With rVV10, we obtain for AuTlI4 in C2/m a volume per atom of 39.8 Å³ per atom. With LDA, we obtain for Na2YAgBr6 in R3 a volume per atom of 28.3 Å³ per atom. With HISS, we obtain for InAl4P4N in R3m a calculated smallest direct gap of 0.871 eV. Calculations on ordered Mg0.4Cd0.6S in Imm2 (+1% biaxial strain parallel to (100)) with PBEsol yield a lowest zone-center optical phonon frequency (negative if imaginary) of 42.78 cm⁻¹, a one-third of the trace of the high-frequency dielectric tensor of 5.297 and a mean long-wavelength refractive index of 2.301.